Computed values

formula & space group & system & theory & remark & result & measured \\
\hline
(11-20) BeZn2S3 surface & P3m1 & 3.7 Å film & r2SCAN & - & ionization potential (IP) 6.64 eV & - \\
ordered GaAs0.25P0.75 & P-43m & - & LDA & - & transverse elastic wave velocity in the polycrystal 3.430 km s⁻¹; elastic-constant Debye temperature TD 415.1 K & - \\
In3Al2P5 & Imm2 & neutral In-on-Al antisite, 30-atom cell, from the pure elements & PBE+D3 & doubtful: it includes the strain energy of another functional's geometry & E_f 0.75 eV & - \\
rocksalt nickel oxide & - & - & PBEsol & - & electron spin polarization in an energy window around EF -20.27 % & - \\
(10-11) hexagonal close-packed rhodium surface & - & 10.3 Å film & RPBE & - & vacuum work function 4.97 eV & Rh (phase not stated): work function = 4.8 eV (polycrystal, from Richardson plot, thermionic emission) \\
LiNbO2 & P63/mmc & Zr substituting for Nb, under +1% of biaxial strain in the (0001) plane, 1 in 8 & RPBE & doubtful & M_tot per cell 0.321 μB; maximum local spin moment 0.050 μB & - \\
ordered ZnTe0.75S0.25 & P-43m & point defect Cu(Zn), 25% Cu & PBE & - & unit-cell edge length a 5.927 Å; average distance from the dopant site to its 4 nearest neighbors 2.531 Å; relative change in mean atomic volume -3.741 % & - \\
CeNiAs & P6_3/mmc & point defect Va(Ni)^0, 24-atom cell & PBE & - & M_tot per cell 6.907 μB; maximum local spin moment 0.682 μB & - \\